Simulation summary

crystal; case; theory; remark; stable net charge throughout the forbidden gap of the 4H polytype of SiC [e]
O vacancy defect near the polar-face SiO₂/4H-SiC interface, model no. 3; 3.1 Å into the amorphous SiO2 from interface 2, the C face, (000-1), of 4H-SiC against SiO2, at a site bonded to 2 Si; HISS; "one site in one model; shallow levels aren't counted"; 0.00